r²SCAN+rVV10 gives the reaction O-H* + Hf(NEtMe)4 → O-Hf(NEtMe)3* + HNEtMe (Hf(NEtMe)4 = tetrakis(ethylmethylamido)hafnium) on (0001) facet of wurtzite-type ZnO bearing 5.6 bridging hydroxyl (OH) groups per square nanometer (in-plane cell area 1.08 nm²) (remark: other bonds change too; the polar slab has an unscreened field) a bond distance of the new Hf-O bond in the final state of 1.88 angstrom.